DFT results

HSE run on Y5Pd4In (P4/mmm), (101) surface, 6.9 Å film finished: E_vac − E_F = 3.84 eV
HSE run on CuZn₂Al (100) surface (#139), film 5.6 angstroms in thickness (remark: doubtful) finished: E_vac − E_F = 4.42 eV
vdW-DF3-opt1 run on WRh₃ (#194) finished: density of states within about 0.4 eV of the Fermi energy = 0.719 states/eV per atom
GGA-PBEsol run on La3Zn2 (I4/mmm) finished: volume = 26.8 A^3/atom
HSE run on Mg2Al3GaO8 (R-3m) finished: theoretical E_gap = 6.38 eV
HSE run on Zr₄GaC (#124) finished: theoretical E_gap = 0.00 eV
WC run on In₈Al, (100) surface slab, about 10 Å thick, with cadmium in place of the outermost indium finished: density of states within about 0.2 eV of the Fermi energy = 0.382 states/eV per atom
PBEsol+D3(BJ) run on InTeS (P21/c), (001) surface, 13.2 Å film finished: electron affinity = 5.01 eV